Calculated properties

compound, symmetry, functional, remark, net spin moment [μ_B/atom]
SrCuMnGe₂, C2, vdW-DF2, not the ground state, 0.38